First-principles data

When SrCa2Zn2In2 (space group R-3m) is calculated with DFT-r2SCAN, the interband ε2 (3 eV) is 10 and the interband ε2 (5 eV) is 3.4.
When monoclinic As1 Hf4 Te5 (space group No. 12) is calculated with r2SCAN+rVV10, the interband ε2 (3 eV) is 7.1 and the interband ε2 (5 eV) is 10.